Simulation summary

low-density amorphous structure of InGaZnO4 at 5.53 grams per cubic centimetre, In atom (bonded to 6 O; 2.81 Å from the defect) at an O vacancy holding two H (charge +2; as one H on metal and a hydroxyl; the missing O was bonded to 2 In and 2 Zn; nearest metals In at 1.9 Å, In at 2.1 Å, Zn at 2.4 Å, Zn at 3.1 Å and Ga at 3.6 Å) | HSE06 on r2SCAN geometries (remark: such values missed their lab check, which had only other elements; a learned potential made the glass) | ¹¹⁵In NQCC (C_Q): 223 MHz